ordered Cs<sub>2</sub>As<sub>0.5</sub>P<sub>2.5</sub> (Cm) by PBEsol+D3(BJ) → hole eff. mass (directional harmonic avg.) 0.597 m₀
Br<sub>2</sub>ClGeIRb<sub>2</sub> (Immm) by r2SCAN meta-GGA → hole eff. mass (directional harmonic avg.) 0.124 m₀
Cl<sub>3</sub>Hg<sub>8</sub>IN<sub>4</sub> (P-3m1) by DFT (PBEsol) → hole eff. mass (directional harmonic avg.) 0.637 m₀, Voigt–Reuss–Hill shear modulus 10.42 GPa, polycrystalline Young's modulus (Hill) 29.52 GPa, highest Γ-point phonon frequency of the simulation cell 705.1 cm-1, ν<sub>H</sub> 0.417, v<sub>L</sub> (polycrystal) 3.136 km/s
Ba2HfOS3 (Immm) by TM → hole eff. mass (directional harmonic avg.) 0.659 m₀
Ag<sub>2</sub>RaS<sub>4</sub>Sn (I222) by r2SCAN meta-GGA → hole eff. mass (directional harmonic avg.) 0.493 m₀
La<sub>2</sub>O<sub>6</sub>PbSn (R3) by DFT (PBEsol) (remark: doubtful) → hole eff. mass (directional harmonic avg.) 2.760 m₀
Ca<sub>3</sub>Cd<sub>4</sub>P<sub>6</sub>Sr (Cm) by r2SCAN meta-GGA → hole eff. mass (directional harmonic avg.) 0.374 m₀, energy of mixing ΔE<sub>mix</sub> (reference states: Sr<sub>2</sub>Cd<sub>2</sub>P<sub>3</sub> and Ca<sub>2</sub>Cd<sub>2</sub>P<sub>3</sub>, both in space group C2/m) 0.074 meV per atom
InNb<sub>2</sub>Rh<sub>2</sub>Sb (I-42d) by MGGAC → hole eff. mass (directional harmonic avg.) 0.297 m₀
ZnCd3Se8 (R-3) by DFT (PBEsol) → hole eff. mass (directional harmonic avg.) 0.366 m₀, Voigt–Reuss–Hill shear modulus 21.79 GPa, polycrystalline Young's modulus (Hill) 58.42 GPa, highest Γ-point phonon frequency of the simulation cell 268.5 cm-1, energy of mixing ΔE<sub>mix</sub> (reference states: CdSe<sub>2</sub> and ZnSe<sub>2</sub>, both in space group Pa-3) 1.458 meV per atom, ν<sub>H</sub> 0.341
AuCs<sub>5</sub>O<sub>2</sub>Te (P4/mmm) by r2SCAN meta-GGA (remark: doubtful) → hole eff. mass (directional harmonic avg.) 1.890 m₀
Mg<sub>4</sub>SSe<sub>6</sub>TeZn<sub>4</sub> (Cm) by WC → hole eff. mass (directional harmonic avg.) 0.374 m₀
AgFrS (Cmcm) by DFT (PBEsol) → hole eff. mass (directional harmonic avg.) 0.982 m₀, Voigt–Reuss–Hill shear modulus 5.60 GPa, polycrystalline Young's modulus (Hill) 14.11 GPa, ν<sub>H</sub> 0.260, v<sub>L</sub> (polycrystal) 1.711 km/s, transverse sound velocity v<sub>t</sub> of the polycrystalline aggregate 0.975 km/s
monoclinic In₈AlGaP₆Sb₄ (C2) by r²SCAN+rVV10 → hole eff. mass (directional harmonic avg.) 0.092 m₀
boron monoselenide (BSe) (R3m) by TASK → hole eff. mass (directional harmonic avg.) 0.730 m₀
Cd<sub>2</sub>K<sub>2</sub>STe<sub>2</sub> (C2/m) by DFT (PBEsol) → hole eff. mass (directional harmonic avg.) 0.450 m₀, Voigt–Reuss–Hill shear modulus 7.34 GPa, polycrystalline Young's modulus (Hill) 19.55 GPa, ν<sub>H</sub> 0.331, v<sub>L</sub> (polycrystal) 2.597 km/s, transverse sound velocity v<sub>t</sub> of the polycrystalline aggregate 1.306 km/s
I<sub>6</sub>Rb<sub>2</sub>Re (Fm-3m) by DFT-LDA (remark: not the ground state) → hole eff. mass (directional harmonic avg.) 1.898 m₀, maximum spin magnetic moment on a single atom 1.935 μB
Au<sub>2</sub>Se<sub>4</sub>SiSr (I222) by WC → hole eff. mass (directional harmonic avg.) 0.514 m₀
AgInMgS<sub>3</sub> (Cm) by SCAN (remark: doubtful) → hole eff. mass (directional harmonic avg.) 1.128 m₀
HfSeH2 (R-3m) by rev-vdW-DF2 → hole eff. mass (directional harmonic avg.) 0.503 m₀
ordered W<sub>0.4</sub>Mo<sub>0.6</sub>Se<sub>2</sub> (Cm) by r²SCAN+D3(BJ) → hole eff. mass (directional harmonic avg.) 0.876 m₀
Ag<sub>4</sub>BaCa<sub>3</sub>F<sub>4</sub>Se<sub>2</sub>Te<sub>2</sub> (I4mm) by r2SCAN meta-GGA (remark: doubtful) → hole eff. mass (directional harmonic avg.) 0.546 m₀
GaInSe<sub>3</sub> (P2<sub>1</sub>/m), 2D form, 2 layers by GAM → hole eff. mass (directional harmonic avg.) 0.461 m₀
Pt<sub>3</sub>Si<sub>3</sub>Ti<sub>2</sub>Zr (P3m1) by r2SCAN meta-GGA → hole eff. mass (directional harmonic avg.) 0.625 m₀
AlSiTe (R-3m), 2D form, 1 layer by EV93 → hole eff. mass (directional harmonic avg.) 2.588 m₀